| Crystal | Case | Theory | Remark | Log10 of the uptake rate on W(110) over that on Si3N4 (250 °C) | Log10 of the uptake rate on W(110) over that on Si3N4 (400 °C) | Log10 of the uptake rate on W(110) over that on Si3N4 (550 °C) |
|---|---|---|---|---|---|---|
| W(110) (bare) against a-Si3N4 terminated by NH2 at 4.3 per nm² and NH at 4.3 per nm² | initial uptake of Si2Cl6 after the inhibitor (dimethylamino)trimethylsilane (100 Pa; a layer with a one-molecule gap in each cell wherever it stays), precursor at 10 Pa | transition-state theory on rev-vdW-DF2//r2SCAN+rVV10 (no better than guessing on published processes) | this method missed its lab check on sticking probabilities; first steps on ideal surfaces, not a film's selectivity; one patch of a glass that a learned potential made; the slab has a lower form; this approach missed its lab check on selectivity; uptake on W(110) may be too high | 2.5 | 3.4 | 3.9 |